Calculations on the Mn(Ga)-In(Ga) associate in wurtzite GaN in P6_3mc (charge -1, spin 5/2, about Cs symmetry, nucleus: Ga with 4 N at 1.90 to 1.97 Å, 3.17 Å from the atom with the most spin) with HSE06 (remark: the isotropic part lacks core polarization) yield a ⁶⁹Ga isotropic hyperfine coupling of 7.47 MHz and a Ga-69 dipolar hyperfine constant A_dip (A∥ = A_iso + 2A_dip) of 0.62 MHz.
Calculations on a vanadium-on-gallium substitution in beta-Ga2O3 (charge 0, spin 1, on the Ga site with 6 O at a mean 2.00 Å, about Cs symmetry, nucleus: Ga with 6 O at 1.94 to 2.08 Å, 3.05 Å from the atom with the most spin, mean of 2 alike) with DD-PBE0 on HSE06 geometries (remark: the isotropic part lacks core polarization) yield a ⁶⁹Ga isotropic hyperfine coupling of 41.3 MHz and a Ga-69 dipolar hyperfine constant A_dip (A∥ = A_iso + 2A_dip) of 0.99 MHz.